When a short-circuited CoAl/KNbO₃/CoAl (001) heterostructure with Co-terminated CoAl and with KNbO₃ in the tetragonal P4mm phase (16 cation planes, NbO₂/KO terminated (bottom/top), CsCl-type CoAl electrodes strained to the film, abrupt monodomain model, P pointing toward the top interface) is calculated with r2SCAN+rVV10 (remark: not checked against measurements; carriers spilled into the film in r2SCAN+rVV10, so barriers and fields reflect a pinned band edge, not the interface), the out-of-plane electric field in the film (negative when opposite to the polarization) is -2.0 MV/cm.